Calculated properties

Task: estimate the DFT-PBE result for the NH-bridged silicon dimer functionalized with H₂N (left) and CH₃ (right).
Answer: strain and steric energy penalty 0.55 eV per dimer and IE 3.60 eV

Task: estimate the DFT-PBE result for H–Si–CH2–Si(O)–PH2 dimers at −1% strain.
Answer: strain and steric energy penalty 1.35 eV per dimer and IE 4.45 eV

Task: estimate the DFT-PBE result for the +0.5% strained Cl-Si(O)-Si-H surface dimer.
Answer: strain and steric energy penalty 0.94 eV per dimer and IE 5.38 eV

Task: estimate the DFT-PBE result for the F–Si–O–Si(CH₂)(O)–F surface dimer (strain ε = +2%).
Answer: strain and steric energy penalty 1.04 eV per dimer and IE 5.70 eV

Q: What does DFT-PBE give for the HO–Si(μ-CH₂)Si–H surface dimer (strain ε = +1.5%)?
A: The strain and steric energy penalty is 0.01 eV per dimer and the IE is 4.76 eV.

Task: estimate the DFT-PBE result for HCC–Si(NH)–O–Si–OCH3 dimers at −1% strain.
Answer: strain and steric energy penalty 1.00 eV per dimer and IE 3.40 eV

Task: estimate the DFT-PBE result for a +0.5% strained surface of H–Si–CH₂–Si–CH₃ dimers.
Answer: strain and steric energy penalty 0.46 eV per dimer and IE 3.87 eV

Task: estimate the DFT-PBE result for the H–Si–S–Si(NH)–H surface dimer (strain ε = +1%).
Answer: strain and steric energy penalty 1.13 eV per dimer and IE 5.04 eV

Q: What does DFT-PBE give for a surface made up of H₂N–Si–CH₂–Si–Cl dimers?
A: The strain and steric energy penalty is 0.71 eV per dimer and the IE is 4.63 eV.

Task: estimate the DFT-PBE result for the Cl–Si–O–Si(O)–H dimer structure.
Answer: strain and steric energy penalty 0.82 eV per dimer

Q: What does DFT-PBE give for the HO–Si–CH₂–Si–CN surface dimer under −1% strain?
A: The strain and steric energy penalty is 0.43 eV per dimer and the IE is 6.09 eV.

Q: What does DFT-PBE give for F–Si–Si–H dimers at −1.6% strain?
A: The strain and steric energy penalty is 0.14 eV per dimer and the IE is 5.39 eV.